DFT results

an isolated pair of neutral Na and V atoms, lowest electronic state found, relative to the separate atoms | scalar-relativistic CCSD(T) (remark: not checked against measurements) | pair interaction energy at an interatomic distance of 1 Å 57.74 eV | pair interaction energy at an interatomic distance of 1.1 Å 37.37 eV | pair interaction energy at an interatomic distance of 1.2 Å 24.00 eV | pair interaction energy at an interatomic distance of 1.3 Å 15.50 eV | pair interaction energy at an interatomic distance of 1.4 Å 10.17 eV | pair interaction energy at an interatomic distance of 1.5 Å 6.827 eV
amorphous indium zinc oxide with an atomic In:Zn ratio of 1:1, In atom (bonded to 6 O; 3.94 Å from the defect) at an O vacancy (charge 0; the missing O was bonded to 2 In and 3 Zn; nearest metals Zn at 1.7 Å, In at 2.0 Å, Zn at 2.2 Å, Zn at 2.6 Å and In at 2.6 Å) | r²SCAN (remark: not checked against measurements; a learned potential made the glass; with the core hole its sign may differ) | In 1s binding energy shift without final-state effects, relative to the In average in the defect-free film 0.04 eV | initial-state contribution to the In 1s binding energy shift, referenced to the same atom with no defect present 0.06 eV
clean CoSi2(111) surface with Si–Co–Si trilayer termination, Cl atom (bonded to Ti, and to Si of the surface; one of 2 alike) of intact adsorbed TiCl4, adsorbed at an areal density of 0.91/nm² | PBEsol ΔSCF on r²SCAN+rVV10 geometries (remark: its lab check passed, but had no case like this; at best metastable, as a reacted form is lower) | E_B(Cl 2p3/2) (E_F = 0, calibrated to one experimental line) 198.82 eV
bare TiN(100), N atom (in C6H18N3Sn; bonded to 2 C and Sn, and to Ti of the surface; one of 2 alike) of reacted Sn(NMe2)4 (split into C6H18N3Sn (on Ti) and C2H6N (on Ti)), coverage 0.86 per nm² | r²SCAN+rVV10 (remark: other products may be lower) | N-C bond length (min) 1.46 angstrom | maximum N–C bond length 1.47 angstrom | bond length d(N-Sn) 2.27 angstrom | length of the N-Ti bond to the substrate 2.25 angstrom | height relative to the topmost heavy atom of the surface before adsorption 2.2 angstrom
antipolar orthorhombic (Pbca) Hf0.5Zr0.5O2 with Sn on 12.5% of the cation sites, stress-free, one quasi-random Hf14Zr14Sn4O64 cell | r²SCAN+rVV10 | ECN of O 3.5 | mean bond length around O 2.138 angstrom
wurtzite Al0.67Sc0.33N with Zn on 2.08% of the cation sites and Hf on 2.08% of the cation sites, stress-free, one quasi-random Al30Sc16HfZnN48 cell, single domain | PBEsol (remark: not checked against measurements) | piezoelectric modulus e33 2.81 C/m2 | piezoelectric modulus e31 -0.77 C/m2 | piezoelectric modulus e15 -0.24 C/m2 | clamped-film piezoelectric coefficient e31,f -2.87 C/m2
α-quartz SiO2(0001) surface with 9.7 geminal OH groups per nm², etch step (*O)2SiF2 + CF2(g) → (*O)SiF2-CF2-*O (CF2 inserting into the Si-O back bond), simulation box with 1.44 nm² in-plane area | r²SCAN+rVV10 (remark: charges from the smooth valence density) | atoms-in-molecules charge on the reacting oxygen atom in the transition structure -1.38 e | atoms-in-molecules charge on the reacting silicon atom in the transition structure 3.23 e | atoms-in-molecules charge on the reacting carbon atom in the transition structure 1.14 e
gas-phase dissociative ionization e⁻ + SnCl4(NMe3) → SnCl4 + NMe3⁺ + 2 e⁻ | ωB97M-V//ωB97X-D3(BJ) (remark: not checked against measurements) | thermodynamic threshold energy at 0 K 8.53 eV
gaseous MoF4Cl, name: chlorotetrafluoromolybdenum | binary-encounter-Bethe (BEB) theory on Hartree-Fock orbitals with an ωB97M-V threshold (remark: not checked against measurements; Hartree-Fock's electronic state may differ from DFT's) | peak electron-impact TICS 9.59 Å² | incident electron energy at maximum ionization cross section 108 eV
amorphous HfO2 film on amorphous SiO2, Si atom (bonded to 4 O at 1.62 to 1.63 Å; 5.2 Å into the amorphous SiO2 from the interface) in a stack | PBEsol ΔSCF on HSE06 geometries (remark: atoms' shifts narrowly missed their lab check; one small model of the interface; the frozen core made Si's shifts 12% too large in test molecules) | Si 2p binding energy shift relative to the average inside the amorphous SiO2 0.17 eV | initial-state contribution to the Si 2p core-level shift relative to the mean line inside the amorphous SiO2 0.19 eV | screening contribution to the Si 2p binding energy shift relative to the average in the amorphous SiO2 interior -0.02 eV
splitting of adsorbed COOH into adsorbed CO2 and one hydrogen adatom on the nitrogen-terminated (10-11) plane of epsilon-phase TaN | RPBE//rev-vdW-DF2 | intrinsic activation energy of the surface step, from the adsorbed reactant 0.49 eV
gas-phase reaction In(NEtMe)3 → InH(NEtMe)2 + MeN=CHMe | PBE0-D3(BJ) (remark: not checked against measurements) | single-step barrier height in enthalpy at 298 K 134.5 kJ mol⁻¹ | ΔS‡ (298 K, 1 bar), one step -8 J/(mol K)
single Si adatom on the Al(111) surface | transition-state theory on RPBE with r²SCAN+rVV10's prefactor (remark: the same calculation in r2SCAN+rVV10 missed its lab check on barriers; only a scale, as the barrier is under 3 kT) | hopping rate per path in the easiest direction at 25 °C 5.5e+11 s⁻¹ | hopping rate per path in the easiest direction at 100 °C 8.4e+11 s⁻¹ | hopping rate per path in the easiest direction at 250 °C 1.4e+12 s⁻¹ | hopping rate per path in the easiest direction at 400 °C 1.8e+12 s⁻¹
the gas-phase reaction CdBr2 → CdBr + Br | a collision-limit estimate on PBE0-D3(BJ) (remark: not checked against measurements) | upper bound on log10(k∞/s⁻¹) at 200 °C -19.3 | upper bound on log10(k∞/s⁻¹) at 300 °C -13.0 | upper bound on log10(k∞/s⁻¹) at 400 °C -8.5
gas-phase reaction MoCl5 + SiH3NHSiH3 → Mo(N(SiH3)2)Cl4 + HCl, second reactant: a molecular model of an imide bridge; surface modeled: silicon nitride | ωB97X-D3(BJ) | reaction entropy ΔS_r (298 K, 1 bar) -50.8 J/(mol K) | zero-point energy difference (products minus reactants) -7.9 kJ mol⁻¹
an extra Zn atom in amorphous SiO2 with one OH group to six Si, mean over cells' lowest sites | PBEsol on r²SCAN geometries (remark: not checked against measurements; the glass is a bond-switching model) | (2+/0) level relative to the valence band maximum 2.20 eV